Calculated properties

At the HISS level, a neutral Cu vacancy defect (Vac_{Cu}) in Hf3Cu2Zn3 [#189] (24-atom cell) shows a density of electronic states g(E) within roughly 0.4 eV on either side of the Fermi level of 0.597 states/eV per atom.

At the PBEsol level, a neutral Ir vacancy defect (Vac_{Ir}) in IrCu3 [#194] (24-atom cell) shows a density of electronic states g(E) within roughly 0.4 eV on either side of the Fermi level of 0.848 states/eV per atom.

According to OFR2, Ru4Pt2CoNiAl8 [I4/mmm] has a density of electronic states g(E) within roughly 0.4 eV on either side of the Fermi level of 0.357 states/eV per atom, a spin polarization around the Fermi energy of 2.29 % and a largest local spin magnetic moment μ_spin of 0.850 μ_B.

According to r2SCAN+rVV10, ZrTi3Se8 [#166] has a density of electronic states g(E) within roughly 0.4 eV on either side of the Fermi level of 0.227 states/eV per atom.

At the r2SCAN+SOC level, a neutral Ga vacancy defect (Vac_{Ga}) (site 2 of 2) in BaSrGa2Al2 [#99] (24-atom cell) shows a density of electronic states g(E) within roughly 0.4 eV on either side of the Fermi level of 0.403 states/eV per atom.

According to WC, substitutional Au on the Pd site (Au_{Pd}) (site 2 of 5) in ScPd14Zn [#123] (3.57% Au) has a density of electronic states g(E) within roughly 0.4 eV on either side of the Fermi level of 1.063 states/eV per atom.

At the PBEsol level, NbNi17 [#187] (far pair) shows a density of electronic states g(E) within roughly 0.4 eV on either side of the Fermi level of 1.526 states/eV per atom, a spin polarization around the Fermi energy of -47.38 %, a total spin moment per cell of 13.51 μ_B, a largest local spin magnetic moment μ_spin of 0.603 μ_B and a pair interaction energy (negative = attractive) of -0.346 eV.

At the PBEsol level, substitutional Cu on the Ga site (Cu_{Ga}) in CoGaSn [#216] (1 in 8) shows a density of electronic states g(E) within roughly 0.4 eV on either side of the Fermi level of 0.696 states/eV per atom.

According to HSE06, Mo substituting for Ta in TaIrSi [Pnma] (1 in 8) has a density of electronic states g(E) within roughly 0.4 eV on either side of the Fermi level of 0.227 states/eV per atom.

According to r2SCAN, substitutional O on the C site (O_{C}) (next to 5 Nb and 1 Ti) in TiNb2WC2 [#6] (1 in 8) has a density of electronic states g(E) within roughly 0.4 eV on either side of the Fermi level of 0.400 states/eV per atom.

According to PBEsol, a neutral Mo vacancy defect (Vac_{Mo}) (next to 1 Mo and 7 Nb) in Nb4Mo5 [#164] (36-atom cell) has a density of electronic states g(E) within roughly 0.4 eV on either side of the Fermi level of 0.635 states/eV per atom.

At the r2SCAN level, GeSi6C [#160] shows a density of electronic states g(E) within roughly 0.4 eV on either side of the Fermi level of 0.043 states/eV per atom.

At the PBEsol level, Ba3Ti2S7 [#139] shows a density of electronic states g(E) within roughly 0.4 eV on either side of the Fermi level of 0.265 states/eV per atom.

According to r2SCAN, Dy4Ir7Ge6 [#229] has a density of electronic states g(E) within roughly 0.4 eV on either side of the Fermi level of 0.790 states/eV per atom, a spin polarization around the Fermi energy of -57.08 % and a largest local spin magnetic moment μ_spin of 4.773 μ_B.

At the r2SCAN level, TaNbW2Co12 [#25] shows a density of electronic states g(E) within roughly 0.4 eV on either side of the Fermi level of 0.595 states/eV per atom, a spin polarization around the Fermi energy of -24.85 % and a largest local spin magnetic moment μ_spin of 0.716 μ_B.

At the r2SCAN level, substitutional Se on the Te site (Se_{Te}) in V2Te [#129] (1 in 8) shows a density of electronic states g(E) within roughly 0.4 eV on either side of the Fermi level of 0.771 states/eV per atom.